Simulation summary

Formula & Space group & System & Method & Remark & Result & observed \\
\hline
Ga3P2As & P3m1 & -0.75% biaxial strain in the (0001) plane & PBEsol & - & wavenumber of the lowest-lying optical phonon at the Brillouin zone centre (negative if imaginary) 62.67 1/cm; isotropic average of the lattice thermal conductivity tensor at 300 K 39.38 W m⁻¹ K⁻¹; phonon thermal conductivity perpendicular to the c-axis at 300 K 42.85 W m⁻¹ K⁻¹; κ$_L$,c(300 K) 32.44 W m⁻¹ K⁻¹; direction-averaged lattice contribution to the thermal conductivity at 300 K with every element isotopically pure 40.80 W m⁻¹ K⁻¹ & - \\
CaHfN2 & I-42d & - & HSE06 & - & electron band mass 0.47 m_0 & - \\
beta-GaS & P6$_3$/mmc & ε_[0001] = +0.75%, uniaxial & r2SCAN+D3(BJ) & - & calculated energy gap 2.00 eV & unstrained GaS (P63/mmc): band gap 2.5 eV \\
ordered In$_{0.5}$Ga$_{0.5}$VO$_4$ & C2/m & - & PBEsol0 & doubtful: it includes the strain energy of another functional's geometry & ΔH$_{mix}$ relative to InVO$_4$ (Cmcm) and GaVO$_4$ (Cmcm) -0.830 meV atom⁻¹ & - \\